Q: What does DFT-r2SCAN give for RbK4AuAs2 (R-3m)?
A: The static dielectric constant is 13.

Task: estimate the DD-r²SCANH result for ScGeTe3 (P-31m) (on the lattice of ScSiTe3).
Answer: computed energy gap 0.9 eV

Q: What does DFT-PBEsol give for Tl2ZrBr6 (C2/m)?
A: The average ε∞ is 4.865 and the directionally averaged long-wavelength refractive index is 2.206.

Task: estimate the DFT-PBEsol result for Li2InAlS2Se2 (P1).
Answer: me* 0.30 m_0

Q: What does PET-OMAD-S (machine-learned potential) give for SrAs2S4 (P1)?
A: The ΔHf is -0.7 eV atom⁻¹.

Q: What does DFT-PBEsol give for CoPdSn2 (P-3m1)?
A: The Debye temperature from elastic constants is 287.3 K.

Q: What does DFT-r2SCAN give for Sr2AlVO6 (Fm-3m) (remark: without LO-TO splitting)?
A: The highest phonon wavenumber at q = 0 (without LO–TO splitting) is 812 cm^-1.

Q: What does AM05 give for GaIn3PAs3 (Pmm2)?
A: The V/N is 26 Å³/atom.

Q: What does optB88-vdW give for In5Al3P8 (R3m)?
A: The hole conductivity effective mass (directional harmonic mean) is 0.247 m_0.

Task: estimate the DFT (LDA) result for antiperovskite Sr3NSb (Pm-3m).
Answer: V/N 26 Å³/atom

Q: What does r²SCAN+D3(BJ) give for 1T-VSe2 (under +1.5% shear between [1-100] and [11-20])?
A: The ⟨dNN⟩ is 2.480 Å, the shortest V–neighbor distance in the first coordination shell is 2.480 Å and the longest center-to-vertex distance in the V coordination polyhedron is 2.500 Å.

Task: estimate the DFT-HSE06 result for W2CrMo3 (Amm2).
Answer: computed energy gap 0.0 eV